* HfO2/SiO2 on a (110)-oriented silicon substrate, Hf atom (bonded to 6 O at 1.97 to 2.53 Å; 1.9 Å from the defect's centre; 1.1 Å into the amorphous HfO2 from the SiO2/HfO2 interface nearest the channel's upper face) at an O vacancy (charge 0; 0.9 Å into the amorphous HfO2 from the SiO2/HfO2 interface nearest the channel's upper face) in a stack: HSE06 ΔSCF (remark: atoms' shifts narrowly missed their lab check; one small model of the interface; without the defect, a final state kept from drawing electrons into an empty level; a final state kept from drawing electrons into an empty level; the frozen core made Hf's shifts 21% too large in test molecules) Hf 4f binding energy shift with respect to the same atom without the defect -0.51 eV
* hafnon (hafnium(IV) silicate), (V_Hf–Ti_Hf) defect complex, charge 0, atom: Hf with 7 O at 1.96 to 2.23 Å, 3.7 Å from the defect: HSE06 ΔSCF on r2SCAN geometries (remark: such values missed their lab check, which had only other elements; the frozen core may make Hf's shifts 10 to 20% too large) Hf 4f binding energy shift with respect to the pristine bulk -0.29 eV
* a-HfO2-coated a-In3GaZn2O8, Hf atom (bonded to 5 O at 1.93 to 2.13 Å; 2.1 Å from the defect's centre; 1.5 Å into the amorphous HfO2 from the interface) at an O vacancy (charge 0; 0.5 Å into the amorphous In3GaZn2O8 from the interface) in a stack: HSE06 ΔSCF (remark: atoms' shifts narrowly missed their lab check; one small model of the interface; the frozen core made Hf's shifts 21% too large in test molecules) Hf 4f binding energy shift with respect to the same atom without the defect 0.07 eV